Relaxed structures from a DFT study of these cases:
- interstitial C in HfSi2 (Cmcm)
- interstitial C next to a vacancy of Hf in HfSi2 (Cmcm)
- C on Si's site in HfSi2 (Cmcm)

They can include metastable forms and reference structures, such as a clean host or a free molecule. Learned potentials proposed many of the starting structures, and made any amorphous part.

A periodic cell (CHf72Si144), relaxed in r2SCAN:
217
Lattice="-10.9708 0 10.9216 -10.9708 0 -10.9216 0 -14.5954 10.9216" pbc="T T T"
Hf -10.972 -1.551 -8.196
Si -10.969 -3.655 -6.369
Si -9.142 -0.78 -6.371
Si -12.789 -0.815 -6.338
Si -10.97 -6.519 -4.553
Si -9.143 -3.648 -4.551
Si -12.797 -3.648 -4.548
Hf -7.313 -1.551 -4.546
Hf -14.628 -1.547 -4.54
Hf -10.963 -1.548 -4.542
Si -10.977 -8.072 -2.733
Hf -12.802 -5.757 -2.73
Hf -9.145 -5.756 -2.73
Si -14.628 -3.655 -2.727
Si -10.968 -3.657 -2.725
Si -7.308 -3.66 -2.732
Si -16.461 -0.776 -2.721
Si -12.795 -0.776 -2.721
Si -9.133 -0.776 -2.728
Si -5.463 -0.72 -2.699
Si -10.977 -10.946 -0.91
Hf -12.806 -8.874 -0.91
Hf -9.147 -8.842 -0.91
Si -14.628 -6.531 -0.91
Si -10.974 -6.524 -0.91
Si -7.318 -6.522 -0.91
Si -5.492 -3.659 -0.91
Si -16.458 -3.645 -0.91
Si -12.798 -3.645 -0.91
Si -9.136 -3.642 -0.91
Hf -7.324 -1.571 -0.91
Hf -3.657 -1.593 -0.91
Hf -18.289 -1.544 -0.91
Hf -14.628 -1.542 -0.91
Hf -10.967 -1.544 -0.91
Hf -11.009 -13.049 0.906
Si -9.156 -10.953 0.907
Si -14.628 -8.074 0.922
Si -10.977 -8.072 0.912
Si -7.322 -8.072 0.906
Hf -16.453 -5.757 0.91
Hf -12.802 -5.757 0.91
Hf -9.145 -5.756 0.91
Hf -5.487 -5.763 0.911
Si -18.287 -3.657 0.905
Si -14.628 -3.655 0.907
Si -10.968 -3.657 0.905
Si -7.308 -3.66 0.912
Si -3.657 -3.663 0.913
Si -20.122 -0.776 0.908
Si -16.461 -0.776 0.901
Si -12.795 -0.776 0.901
Si -9.133 -0.776 0.908
Si -5.463 -0.72 0.879
Si -1.851 -0.72 0.879
Si -12.776 -10.921 0.986
Si -9.159 -13.827 2.722
Si -10.97 -10.941 2.747
Si -7.322 -10.936 2.714
Hf -9.147 -8.837 2.727
Hf -5.491 -8.834 2.714
Si -18.285 -6.519 2.732
Si -14.628 -6.52 2.739
Si -10.97 -6.519 2.732
Si -7.317 -6.518 2.727
Si -3.657 -6.515 2.725
Si -20.113 -3.648 2.73
Si -16.458 -3.648 2.728
Si -12.797 -3.648 2.728
Si -9.143 -3.648 2.73
Si -5.486 -3.647 2.726
Si -1.828 -3.647 2.726
Hf -7.313 -1.551 2.725
Hf -18.292 -1.548 2.722
Hf -14.628 -1.547 2.719
Hf -10.963 -1.548 2.722
Hf -3.657 -1.546 2.738
Si -12.744 -13.868 2.804
Si -14.628 -10.887 2.804
Hf -16.464 -8.819 2.761
Hf -12.791 -8.819 2.761
Hf -7.332 -13.051 4.521
Si -5.499 -10.943 4.513
Si -7.321 -8.066 4.542
Si -3.657 -8.066 4.533
Hf -5.487 -5.752 4.548
Hf -1.827 -5.752 4.548
Si -18.287 -3.655 4.549
Si -14.628 -3.652 4.548
Si -10.969 -3.655 4.549
Si -16.466 -0.815 4.518
Si -12.789 -0.815 4.518
Hf -10.953 -13.051 4.581
Hf -14.628 -13.045 4.577
Si -16.47 -10.943 4.588
Si -12.785 -10.943 4.588
Si -9.142 -10.942 4.551
Si -18.291 -8.066 4.56
Si -14.628 -8.066 4.568
Si -10.964 -8.066 4.56
Hf -20.113 -5.753 4.551
Hf -16.458 -5.752 4.553
Hf -12.797 -5.752 4.553
Hf -9.142 -5.753 4.551
Si -7.316 -3.655 4.552
Si -3.657 -3.652 4.553
Si -9.142 -0.78 4.551
Si -5.496 -0.815 4.584
Si -5.541 -13.868 6.297
Si -3.657 -10.887 6.298
Hf -5.493 -8.819 6.341
Hf -1.821 -8.819 6.341
Si -16.469 -13.826 6.386
Si -12.787 -13.826 6.386
Si -9.125 -13.827 6.379
Si -18.293 -10.936 6.387
Si -14.628 -10.932 6.39
Si -10.962 -10.936 6.387
Si -7.315 -10.941 6.354
Hf -20.118 -8.837 6.374
Hf -16.462 -8.834 6.388
Hf -12.793 -8.834 6.388
Hf -9.137 -8.837 6.374
Si -18.287 -6.518 6.375
Si -14.628 -6.515 6.376
Si -10.968 -6.518 6.375
Si -7.314 -6.519 6.369
Si -3.657 -6.52 6.362
Si -16.457 -3.647 6.375
Si -12.798 -3.647 6.375
Si -9.142 -3.648 6.371
Si -5.487 -3.648 6.373
Hf -10.972 -1.551 6.376
Hf -14.628 -1.546 6.364
Hf -7.321 -1.548 6.38
Hf -3.657 -13.05 7.886
Si -5.508 -10.921 8.116
Si -1.806 -10.921 8.116
Hf -18.304 -13.057 8.2
Hf -14.628 -13.055 8.19
Hf -10.952 -13.057 8.2
Hf -7.276 -13.049 8.195
Si -20.127 -10.953 8.194
Si -16.462 -10.953 8.2
Si -12.794 -10.953 8.2
Si -9.129 -10.953 8.194
Si -18.293 -8.072 8.195
Si -14.628 -8.07 8.196
Si -10.963 -8.072 8.195
Si -7.308 -8.072 8.189
Si -3.657 -8.074 8.179
Hf -16.458 -5.763 8.191
Hf -12.797 -5.763 8.191
Hf -9.14 -5.756 8.191
Hf -5.483 -5.757 8.192
Si -14.628 -3.663 8.188
Si -10.976 -3.66 8.19
Si -7.316 -3.657 8.196
Si -9.151 -0.776 8.193
Si -12.821 -0.72 8.222
Si -20.15 -13.825 10.012
Si -16.464 -13.817 10.012
Si -12.792 -13.817 10.012
Si -9.105 -13.825 10.012
Si -5.304 -13.695 10.012
Si -2.009 -13.695 10.012
C -3.657 -12.727 10.012
Si -18.29 -10.941 10.012
Si -14.628 -10.942 10.012
Si -10.965 -10.941 10.012
Si -7.308 -10.946 10.012
Si -3.657 -10.881 10.012
Hf -5.479 -8.874 10.012
Hf -16.459 -8.841 10.012
Hf -12.796 -8.841 10.012
Hf -9.137 -8.842 10.012
Si -14.628 -6.519 10.012
Si -10.966 -6.522 10.012
Si -7.31 -6.524 10.012
Si -12.793 -3.659 10.012
Si -9.149 -3.642 10.012
Hf -10.961 -1.571 10.012
Hf -18.304 -13.057 11.823
Hf -14.628 -13.055 11.833
Hf -10.952 -13.057 11.823
Hf -7.276 -13.049 11.828
Si -16.462 -10.953 11.823
Si -12.794 -10.953 11.823
Si -9.129 -10.953 11.829
Si -14.628 -8.07 11.827
Si -10.963 -8.072 11.828
Si -7.308 -8.072 11.834
Hf -12.797 -5.763 11.832
Hf -9.14 -5.756 11.832
Si -10.976 -3.66 11.833
Si -5.508 -10.921 11.907
Hf -3.657 -13.05 12.137
Si -16.469 -13.826 13.637
Si -12.787 -13.826 13.637
Si -9.125 -13.827 13.644
Si -14.628 -10.932 13.633
Si -10.962 -10.936 13.636
Hf -12.793 -8.834 13.635
Hf -9.137 -8.837 13.649
Si -10.968 -6.518 13.648
Si -5.541 -13.868 13.726
Si -7.315 -10.941 13.669
Hf -10.953 -13.051 15.442
Hf -14.628 -13.045 15.446
Si -12.785 -10.943 15.435
Hf -7.332 -13.051 15.502
Si -9.142 -10.942 15.472
Si -10.964 -8.066 15.463
Si -12.744 -13.868 17.219
Si -9.159 -13.827 17.301
Si -10.97 -10.941 17.276
Hf -11.009 -13.049 19.117

A periodic cell (CHf72Si144), relaxed in r2SCAN:
217
Lattice="-10.9708 0 10.9216 -10.9708 0 -10.9216 0 -14.5954 10.9216" pbc="T T T"
Hf -10.972 -1.538 -8.191
Si -10.974 -3.65 -6.369
Si -12.802 -0.775 -6.376
Si -9.142 -0.783 -6.371
Si -10.957 -6.495 -4.56
Si -9.139 -3.635 -4.552
Hf -14.628 -1.546 -4.553
Hf -10.977 -1.545 -4.552
Hf -7.312 -1.538 -4.551
Si -12.802 -3.654 -4.546
Si -10.875 -8.027 -2.761
Hf -12.785 -5.766 -2.729
Hf -9.115 -5.736 -2.742
Si -14.628 -3.66 -2.729
Si -10.964 -3.654 -2.735
Si -7.305 -3.641 -2.731
Si -16.45 -0.779 -2.733
Si -12.805 -0.779 -2.733
Si -9.151 -0.783 -2.734
Si -5.484 -0.766 -2.726
Si -10.892 -10.994 -0.91
Hf -12.523 -8.865 -0.91
Hf -9.095 -8.863 -0.91
Si -10.915 -6.511 -0.91
Si -7.301 -6.528 -0.91
Si -14.628 -6.263 -0.91
Si -16.467 -3.647 -0.91
Si -12.789 -3.647 -0.91
Si -9.134 -3.638 -0.91
Si -5.483 -3.635 -0.91
Hf -14.628 -1.563 -0.91
Hf -18.279 -1.548 -0.91
Hf -10.976 -1.548 -0.91
Hf -7.315 -1.536 -0.91
Hf -3.657 -1.535 -0.91
Si -14.628 -8.106 0.729
Hf -10.941 -13.074 0.917
Si -12.723 -10.977 0.924
Si -9.101 -10.962 0.923
Si -7.292 -8.065 0.918
Si -10.875 -8.027 0.94
Hf -16.471 -5.766 0.909
Hf -12.785 -5.766 0.909
Hf -9.115 -5.736 0.922
Hf -5.478 -5.745 0.912
Si -18.292 -3.654 0.915
Si -14.628 -3.66 0.909
Si -10.964 -3.654 0.915
Si -7.305 -3.641 0.91
Si -3.657 -3.644 0.91
Si -20.105 -0.783 0.914
Si -16.45 -0.779 0.913
Si -12.805 -0.779 0.913
Si -9.151 -0.783 0.914
Si -5.484 -0.766 0.906
Si -1.83 -0.766 0.906
Si -12.798 -13.814 2.725
Si -9.129 -13.826 2.736
Si -14.628 -10.926 2.711
Si -10.953 -10.943 2.729
Si -7.296 -10.95 2.74
Hf -16.457 -8.828 2.671
Hf -12.798 -8.828 2.671
Hf -9.111 -8.842 2.75
Si -18.298 -6.495 2.74
Si -14.628 -6.532 2.71
Si -10.957 -6.495 2.74
Si -7.302 -6.525 2.742
Si -3.657 -6.528 2.735
Si -16.454 -3.654 2.726
Si -12.802 -3.654 2.726
Si -20.116 -3.635 2.731
Si -9.139 -3.635 2.731
Si -5.482 -3.639 2.733
Si -1.831 -3.639 2.733
Hf -18.279 -1.545 2.732
Hf -14.628 -1.546 2.733
Hf -10.977 -1.545 2.732
Hf -7.312 -1.538 2.731
Hf -3.657 -1.537 2.727
Hf -5.473 -8.841 2.752
Hf -10.974 -13.054 4.543
Hf -14.628 -13.048 4.542
Si -16.451 -10.943 4.527
Si -12.804 -10.943 4.527
Si -18.274 -8.074 4.532
Si -14.628 -8.064 4.518
Si -10.981 -8.074 4.532
Hf -16.444 -5.752 4.548
Hf -12.811 -5.752 4.548
Si -18.281 -3.65 4.549
Si -10.974 -3.65 4.549
Si -3.657 -3.649 4.549
Si -5.482 -0.775 4.546
Hf -7.31 -13.054 4.558
Si -9.142 -10.959 4.551
Si -5.48 -10.943 4.575
Si -7.304 -8.074 4.569
Si -3.657 -8.064 4.584
Hf -5.473 -5.752 4.554
Hf -1.84 -5.752 4.554
Hf -20.113 -5.748 4.551
Hf -9.142 -5.748 4.551
Si -14.628 -3.649 4.553
Si -7.31 -3.65 4.553
Si -16.453 -0.775 4.556
Si -12.802 -0.775 4.556
Si -9.142 -0.783 4.551
Hf -16.443 -8.841 6.349
Hf -12.812 -8.841 6.349
Si -16.45 -13.824 6.363
Si -12.806 -13.824 6.363
Si -9.155 -13.826 6.365
Si -5.487 -13.814 6.377
Si -18.267 -10.95 6.361
Si -14.628 -10.947 6.36
Si -10.988 -10.95 6.361
Si -7.331 -10.943 6.373
Si -3.657 -10.926 6.39
Hf -20.082 -8.842 6.352
Hf -9.173 -8.842 6.352
Hf -5.486 -8.828 6.43
Hf -1.828 -8.828 6.43
Si -18.272 -6.525 6.36
Si -14.628 -6.528 6.366
Si -10.983 -6.525 6.36
Si -7.327 -6.495 6.361
Si -3.657 -6.532 6.391
Si -5.483 -3.654 6.376
Si -16.453 -3.639 6.368
Si -12.802 -3.639 6.368
Si -9.146 -3.635 6.37
Hf -14.628 -1.537 6.374
Hf -10.972 -1.538 6.371
Hf -7.308 -1.545 6.369
Hf -18.265 -13.062 8.185
Hf -14.628 -13.056 8.187
Hf -10.99 -13.062 8.185
Hf -7.344 -13.074 8.184
Hf -3.657 -13.019 8.194
Si -20.072 -10.962 8.178
Si -16.444 -10.952 8.185
Si -12.811 -10.952 8.185
Si -9.183 -10.962 8.178
Si -5.561 -10.977 8.178
Si -1.753 -10.977 8.178
Si -18.263 -8.065 8.183
Si -14.628 -8.068 8.185
Si -10.992 -8.065 8.183
Si -7.409 -8.027 8.161
Hf -5.5 -5.766 8.193
Hf -16.449 -5.745 8.19
Hf -12.806 -5.745 8.19
Hf -9.17 -5.736 8.179
Si -7.321 -3.654 8.186
Si -14.628 -3.644 8.192
Si -10.98 -3.641 8.191
Si -12.8 -0.766 8.195
Si -9.134 -0.783 8.188
Si -3.657 -8.106 8.372
Si -20.088 -13.833 10.012
Si -16.446 -13.832 10.012
Si -12.809 -13.832 10.012
Si -9.167 -13.833 10.012
Si -5.495 -13.804 10.012
Si -1.819 -13.804 10.012
Si -18.257 -10.96 10.012
Si -10.999 -10.96 10.012
Si -7.393 -10.994 10.012
Si -3.657 -10.996 10.012
Si -14.628 -10.949 10.012
C -3.657 -9.144 10.012
Hf -9.189 -8.863 10.012
Hf -5.762 -8.865 10.012
Hf -16.448 -8.844 10.012
Hf -12.807 -8.844 10.012
Si -14.628 -6.525 10.012
Si -10.983 -6.528 10.012
Si -7.37 -6.511 10.012
Si -12.802 -3.635 10.012
Si -9.151 -3.638 10.012
Hf -10.969 -1.536 10.012
Hf -18.265 -13.062 11.838
Hf -14.628 -13.056 11.836
Hf -10.99 -13.062 11.838
Hf -7.344 -13.074 11.839
Hf -3.657 -13.019 11.829
Si -16.444 -10.952 11.838
Si -12.811 -10.952 11.838
Si -9.183 -10.962 11.845
Si -5.561 -10.977 11.845
Si -14.628 -8.068 11.838
Si -10.992 -8.065 11.84
Hf -12.806 -5.745 11.833
Hf -9.17 -5.736 11.844
Si -10.98 -3.641 11.832
Si -7.409 -8.027 11.862
Si -5.487 -13.814 13.647
Si -16.45 -13.824 13.66
Si -12.806 -13.824 13.66
Si -9.155 -13.826 13.658
Si -14.628 -10.947 13.663
Si -10.988 -10.95 13.662
Si -7.331 -10.943 13.65
Hf -12.812 -8.841 13.674
Hf -9.173 -8.842 13.671
Si -10.983 -6.525 13.663
Hf -10.974 -13.054 15.48
Hf -7.31 -13.054 15.465
Hf -14.628 -13.048 15.481
Si -9.142 -10.959 15.472
Si -12.804 -10.943 15.496
Si -10.981 -8.074 15.491
Si -12.798 -13.814 17.298
Si -9.129 -13.826 17.287
Si -10.953 -10.943 17.294
Hf -10.941 -13.074 19.106

A periodic cell (CHf71Si144), relaxed in r2SCAN:
216
Lattice="-10.9708 0 10.9216 -10.9708 0 -10.9216 0 -14.5954 10.9216" pbc="T T T"
Hf -10.98 -1.539 -8.211
Si -10.972 -3.651 -6.38
Si -12.802 -0.795 -6.366
Si -9.148 -0.782 -6.38
Si -10.971 -6.526 -4.555
Si -12.801 -3.648 -4.556
Si -9.143 -3.644 -4.555
Hf -14.628 -1.544 -4.55
Hf -10.975 -1.547 -4.556
Hf -7.325 -1.545 -4.533
Si -10.971 -8.083 -2.737
Hf -12.802 -5.76 -2.735
Hf -9.146 -5.759 -2.734
Si -14.628 -3.656 -2.73
Si -10.972 -3.657 -2.73
Si -7.316 -3.665 -2.733
Si -16.455 -0.773 -2.728
Si -12.801 -0.773 -2.728
Si -9.156 -0.787 -2.733
Si -5.458 -0.718 -2.72
Si -10.959 -10.944 -0.918
Hf -12.8 -8.877 -0.927
Hf -9.138 -8.838 -0.909
Si -14.628 -6.539 -0.918
Si -10.974 -6.528 -0.914
Si -7.318 -6.521 -0.91
Si -5.497 -3.658 -0.919
Si -16.454 -3.648 -0.912
Si -12.801 -3.648 -0.912
Si -9.143 -3.643 -0.911
Hf -7.341 -1.576 -0.921
Hf -3.657 -1.603 -0.913
Hf -18.278 -1.547 -0.91
Hf -14.628 -1.544 -0.905
Hf -10.978 -1.547 -0.91
Si -5.469 -0.655 0.814
Si -1.845 -0.655 0.814
Hf -11.012 -13.05 0.879
Si -9.153 -10.955 0.907
Si -12.793 -10.927 0.948
Si -14.628 -8.08 0.91
Si -10.975 -8.076 0.907
Si -7.318 -8.072 0.91
Hf -16.452 -5.757 0.907
Hf -12.803 -5.757 0.907
Hf -9.146 -5.756 0.91
Hf -5.488 -5.764 0.911
Si -18.283 -3.653 0.912
Si -10.972 -3.653 0.912
Si -7.311 -3.655 0.906
Si -3.657 -3.66 0.896
Si -14.628 -3.65 0.916
Si -20.111 -0.779 0.915
Si -16.454 -0.774 0.915
Si -12.801 -0.774 0.915
Si -9.144 -0.779 0.915
Si -9.15 -13.81 2.726
Si -10.972 -10.947 2.728
Si -7.313 -10.946 2.735
Hf -16.46 -8.827 2.745
Hf -12.795 -8.827 2.745
Hf -9.147 -8.844 2.727
Hf -5.49 -8.84 2.724
Si -18.283 -6.521 2.728
Si -14.628 -6.524 2.731
Si -10.973 -6.521 2.728
Si -7.317 -6.522 2.728
Si -3.657 -6.524 2.73
Si -20.113 -3.64 2.728
Si -16.452 -3.64 2.736
Si -12.803 -3.64 2.736
Si -9.143 -3.64 2.728
Si -5.484 -3.639 2.716
Si -1.83 -3.639 2.716
Hf -18.278 -1.54 2.734
Hf -10.978 -1.54 2.734
Hf -7.304 -1.539 2.711
Hf -3.657 -1.532 2.697
Si -12.769 -13.852 2.758
Si -14.628 -10.903 2.779
Hf -14.628 -1.531 2.752
Si -5.481 -10.947 4.548
Si -7.318 -8.072 4.545
Si -3.657 -8.084 4.543
Hf -20.114 -5.751 4.547
Hf -16.457 -5.753 4.549
Hf -12.798 -5.753 4.549
Hf -9.142 -5.751 4.547
Hf -5.486 -5.753 4.545
Hf -1.827 -5.753 4.545
Si -7.313 -3.651 4.541
Si -3.657 -3.646 4.538
Si -9.137 -0.782 4.542
Hf -10.965 -13.053 4.561
Hf -7.306 -13.058 4.566
Hf -14.628 -13.045 4.558
Si -9.141 -10.95 4.551
Si -16.463 -10.944 4.569
Si -12.792 -10.944 4.569
Si -18.287 -8.066 4.552
Si -14.628 -8.065 4.558
Si -10.969 -8.066 4.552
Si -18.283 -3.647 4.554
Si -14.628 -3.646 4.564
Si -10.972 -3.647 4.554
Si -5.483 -0.795 4.556
Si -16.468 -0.704 4.595
Si -12.788 -0.704 4.595
Si -16.46 -13.825 6.375
Si -12.795 -13.825 6.375
Si -9.138 -13.839 6.369
Si -18.286 -10.939 6.376
Si -14.628 -10.935 6.381
Si -10.969 -10.939 6.376
Si -7.326 -10.93 6.368
Hf -20.106 -8.833 6.368
Hf -16.458 -8.836 6.378
Hf -12.797 -8.836 6.378
Hf -9.149 -8.833 6.368
Hf -5.491 -8.835 6.354
Hf -1.823 -8.835 6.354
Si -18.287 -6.516 6.37
Si -14.628 -6.515 6.371
Si -10.969 -6.516 6.37
Si -7.314 -6.526 6.366
Si -3.657 -6.53 6.361
Si -16.459 -3.642 6.377
Si -12.797 -3.642 6.377
Si -9.141 -3.644 6.366
Si -5.484 -3.648 6.366
Hf -14.628 -1.545 6.363
Hf -10.96 -1.545 6.388
Hf -7.31 -1.547 6.365
Si -5.357 -13.712 6.466
Si -3.657 -11.018 6.465
Si -5.52 -10.974 8.129
Si -1.794 -10.974 8.129
Hf -18.295 -13.054 8.197
Hf -14.628 -13.053 8.192
Hf -10.96 -13.054 8.197
Hf -7.322 -13.053 8.182
Si -16.458 -10.95 8.196
Si -12.797 -10.95 8.196
Si -20.117 -10.947 8.192
Si -9.139 -10.947 8.192
Si -18.286 -8.067 8.192
Si -14.628 -8.068 8.193
Si -10.969 -8.067 8.192
Si -7.313 -8.083 8.185
Si -3.657 -8.09 8.174
Hf -16.458 -5.766 8.188
Hf -12.797 -5.766 8.188
Hf -9.138 -5.759 8.188
Hf -5.482 -5.76 8.187
Si -14.628 -3.668 8.186
Si -10.968 -3.665 8.188
Si -7.313 -3.657 8.191
Si -9.129 -0.787 8.189
Si -12.827 -0.718 8.202
C -3.657 -12.721 9.75
Si -5.247 -13.627 9.83
Si -2.067 -13.627 9.83
Si -20.135 -13.837 10.01
Si -16.458 -13.822 10.016
Si -12.798 -13.822 10.016
Si -9.12 -13.837 10.01
Si -18.284 -10.941 10.014
Si -14.628 -10.942 10.016
Si -10.972 -10.941 10.014
Si -7.325 -10.944 10.003
Si -3.657 -10.909 9.992
Hf -5.484 -8.877 9.995
Hf -16.457 -8.841 10.013
Hf -12.799 -8.841 10.013
Hf -9.147 -8.838 10.012
Si -14.628 -6.519 10.011
Si -10.966 -6.521 10.012
Si -7.311 -6.528 10.008
Si -12.788 -3.658 10.003
Si -9.141 -3.643 10.011
Hf -10.944 -1.576 10
Hf -18.294 -13.054 11.829
Hf -14.628 -13.051 11.839
Hf -10.962 -13.054 11.829
Hf -7.272 -13.05 11.801
Si -16.46 -10.952 11.831
Si -12.795 -10.952 11.831
Si -9.132 -10.955 11.829
Si -14.628 -8.072 11.83
Si -10.967 -8.072 11.831
Si -7.309 -8.076 11.828
Hf -12.797 -5.764 11.832
Hf -9.138 -5.756 11.831
Si -10.974 -3.655 11.828
Si -5.491 -10.927 11.87
Hf -3.657 -13.034 12.012
Si -9.135 -13.81 13.648
Si -7.313 -10.947 13.649
Hf -12.795 -8.84 13.646
Hf -9.137 -8.844 13.649
Si -10.968 -6.522 13.65
Si -5.516 -13.852 13.68
Si -16.462 -13.822 13.656
Si -12.794 -13.822 13.656
Si -14.628 -10.937 13.661
Si -10.972 -10.946 13.656
Hf -10.979 -13.058 15.488
Hf -7.319 -13.053 15.482
Hf -14.628 -13.046 15.467
Si -9.144 -10.95 15.472
Si -12.804 -10.947 15.47
Si -10.967 -8.072 15.467
Si -9.147 -13.839 17.291
Si -10.958 -10.93 17.29
Si -12.928 -13.712 17.387
Hf -10.963 -13.053 19.104

A periodic cell (CHf72Si143), relaxed in r2SCAN:
216
Lattice="-10.9708 0 10.9216 -10.9708 0 -10.9216 0 -14.5954 10.9216" pbc="T T T"
Hf -10.968 -1.541 -8.192
Si -10.97 -3.654 -6.37
Si -12.801 -0.774 -6.373
Si -9.142 -0.778 -6.372
Hf -14.63 -1.541 -4.551
Hf -10.973 -1.545 -4.551
Hf -7.314 -1.548 -4.551
Si -10.978 -6.547 -4.544
Si -12.801 -3.645 -4.549
Si -9.144 -3.649 -4.55
Si -10.958 -8.111 -2.73
Hf -12.8 -5.752 -2.73
Hf -9.142 -5.757 -2.73
Si -14.629 -3.651 -2.73
Si -10.97 -3.656 -2.73
Si -7.314 -3.657 -2.73
Si -16.46 -0.767 -2.73
Si -12.801 -0.775 -2.73
Si -9.145 -0.781 -2.73
Si -5.489 -0.777 -2.73
Hf -12.805 -8.889 -0.976
Si -10.926 -10.939 -0.886
Hf -9.122 -8.835 -0.906
Si -14.626 -6.52 -0.91
Si -10.978 -6.547 -0.916
Si -7.308 -6.522 -0.906
Si -16.459 -3.643 -0.911
Si -12.801 -3.645 -0.912
Si -9.144 -3.649 -0.911
Si -5.486 -3.646 -0.909
Hf -18.29 -1.538 -0.913
Hf -14.63 -1.541 -0.91
Hf -10.973 -1.545 -0.909
Hf -7.314 -1.548 -0.91
Hf -3.655 -1.543 -0.91
Hf -10.97 -13.056 0.917
Si -12.809 -10.955 0.861
Si -9.155 -10.95 0.895
Si -14.61 -8.088 0.886
Si -10.978 -8.094 0.895
Si -7.306 -8.072 0.915
Hf -16.453 -5.755 0.908
Hf -12.798 -5.751 0.909
Hf -9.143 -5.757 0.908
Hf -5.481 -5.755 0.915
Si -18.285 -3.652 0.908
Si -14.628 -3.652 0.909
Si -10.97 -3.654 0.909
Si -7.313 -3.655 0.912
Si -3.655 -3.653 0.91
Si -20.111 -0.764 0.906
Si -16.458 -0.771 0.91
Si -12.801 -0.774 0.913
Si -9.142 -0.778 0.911
Si -5.483 -0.769 0.906
Si -1.829 -0.778 0.913
Si -12.806 -13.819 2.726
Si -9.14 -13.819 2.732
Si -14.621 -10.942 2.705
Si -10.967 -10.945 2.728
Si -7.297 -10.942 2.748
Hf -16.45 -8.838 2.721
Hf -12.797 -8.847 2.713
Hf -9.142 -8.844 2.729
Hf -5.479 -8.838 2.74
Si -18.285 -6.523 2.727
Si -14.623 -6.534 2.719
Si -10.972 -6.533 2.722
Si -7.314 -6.523 2.734
Si -3.652 -6.534 2.742
Si -20.114 -3.646 2.731
Si -16.456 -3.645 2.728
Si -12.798 -3.646 2.727
Si -9.143 -3.646 2.729
Si -5.486 -3.645 2.733
Si -1.828 -3.646 2.734
Hf -18.285 -1.543 2.73
Hf -14.63 -1.543 2.73
Hf -10.968 -1.541 2.732
Hf -7.314 -1.543 2.73
Hf -3.66 -1.543 2.73
Hf -14.628 -13.049 4.544
Si -12.801 -10.951 4.541
Si -9.15 -10.953 4.544
Si -16.457 -10.947 4.547
Si -18.276 -8.072 4.546
Si -14.621 -8.074 4.544
Si -10.972 -8.076 4.545
Hf -16.452 -5.755 4.546
Hf -12.798 -5.756 4.546
Hf -9.144 -5.756 4.549
Si -18.284 -3.655 4.549
Si -10.971 -3.653 4.549
Si -12.799 -0.778 4.548
Hf -10.973 -13.054 4.55
Hf -7.314 -13.057 4.556
Si -5.489 -10.952 4.561
Si -7.314 -8.078 4.552
Si -3.639 -8.088 4.574
Hf -20.114 -5.757 4.553
Hf -5.483 -5.755 4.553
Hf -1.828 -5.751 4.552
Si -14.626 -3.653 4.551
Si -7.314 -3.652 4.553
Si -3.657 -3.652 4.552
Si -16.453 -0.769 4.555
Si -9.14 -0.764 4.555
Si -5.487 -0.771 4.55
Si -16.459 -13.815 6.37
Si -12.803 -13.821 6.369
Si -9.147 -13.826 6.371
Si -5.479 -13.817 6.382
Si -18.271 -10.939 6.364
Si -14.625 -10.942 6.367
Si -10.972 -10.945 6.369
Si -7.318 -10.946 6.371
Hf -5.488 -8.852 6.375
Hf -1.835 -8.889 6.437
Hf -20.093 -8.835 6.367
Hf -16.448 -8.838 6.367
Hf -12.798 -8.842 6.367
Hf -9.147 -8.842 6.368
Si -18.279 -6.522 6.367
Si -14.624 -6.523 6.368
Si -10.971 -6.524 6.369
Si -7.314 -6.528 6.372
Si -3.655 -6.52 6.37
Si -16.457 -3.646 6.37
Si -12.797 -3.644 6.37
Si -9.142 -3.645 6.371
Si -5.488 -3.643 6.371
Hf -14.626 -1.543 6.371
Hf -10.968 -1.544 6.369
Hf -7.319 -1.538 6.374
Si -3.563 -10.931 6.517
Hf -10.975 -13.054 8.191
Hf -7.326 -13.059 8.191
Hf -18.291 -13.04 8.191
Hf -14.629 -13.048 8.191
Hf -3.613 -13.02 8.191
Si -12.799 -10.95 8.191
Si -9.152 -10.952 8.191
Si -5.541 -10.955 8.191
C -2.365 -11.002 8.191
Si -20.137 -10.939 8.191
Si -16.453 -10.946 8.191
Si -18.272 -8.067 8.191
Si -14.622 -8.07 8.191
Si -10.972 -8.07 8.191
Si -7.315 -8.077 8.191
Si -3.682 -8.057 8.191
Hf -16.45 -5.753 8.191
Hf -12.797 -5.753 8.191
Hf -9.143 -5.755 8.191
Hf -5.489 -5.749 8.191
Si -14.624 -3.652 8.191
Si -10.969 -3.653 8.191
Si -7.318 -3.651 8.191
Si -12.791 -0.769 8.191
Si -9.153 -0.751 8.191
Si -3.563 -10.931 9.866
Si -20.128 -13.798 10.004
Si -16.459 -13.815 10.012
Si -12.803 -13.821 10.013
Si -9.147 -13.826 10.012
Si -5.479 -13.817 10.001
Si -1.818 -13.828 10.019
Si -18.271 -10.939 10.018
Si -14.625 -10.942 10.016
Si -10.972 -10.945 10.013
Si -7.318 -10.946 10.011
Hf -5.488 -8.852 10.007
Hf -16.448 -8.838 10.015
Hf -12.798 -8.842 10.016
Hf -9.147 -8.842 10.014
Si -14.624 -6.523 10.015
Si -10.971 -6.524 10.014
Si -7.314 -6.528 10.011
Si -12.797 -3.644 10.012
Si -9.142 -3.645 10.011
Hf -10.968 -1.544 10.013
Hf -10.973 -13.054 11.832
Hf -7.314 -13.057 11.827
Hf -18.282 -13.049 11.835
Hf -14.628 -13.049 11.838
Hf -3.653 -13.044 11.81
Si -12.801 -10.951 11.842
Si -9.15 -10.953 11.838
Si -5.489 -10.952 11.821
Si -16.457 -10.947 11.836
Si -14.621 -8.074 11.839
Si -10.972 -8.076 11.837
Si -7.314 -8.078 11.83
Hf -12.798 -5.756 11.837
Hf -9.144 -5.756 11.833
Si -10.971 -3.653 11.833
Si -5.483 -13.816 13.647
Si -7.297 -10.942 13.635
Si -16.454 -13.816 13.657
Si -12.806 -13.819 13.656
Si -9.14 -13.819 13.65
Si -14.621 -10.942 13.677
Si -10.967 -10.945 13.654
Hf -12.797 -8.847 13.67
Hf -9.142 -8.844 13.654
Si -10.972 -6.533 13.661
Hf -10.97 -13.056 15.465
Hf -14.623 -13.044 15.494
Hf -7.311 -13.049 15.469
Si -12.809 -10.955 15.521
Si -9.155 -10.95 15.488
Si -10.978 -8.094 15.488
Si -12.788 -13.828 17.285
Si -9.157 -13.798 17.3
Si -10.926 -10.939 17.268
Hf -11.004 -12.996 19.113
